Computed values

Q: What does r²SCAN+rVV10 give for a Ru atom (bonded to 7 C, and to O of the surface) of intact adsorbed Ru(EtCp)2 on pristine monoclinic HfO$_2$(001) (coverage 0.95 per nm²) (remark: the surface is metastable, as it has a lower form; partly dissociated, with a bond stretched by over 18%; a bond of the surface opens)?
A: The shortest Ru–C bond length is 2.10 Å, the d$_{max}$(Ru–C) is 2.35 Å, the Ru–O(surf) bond length is 2.07 Å and the z − z(top heavy atom of the adsorbate-free surface) is 1.9 Å.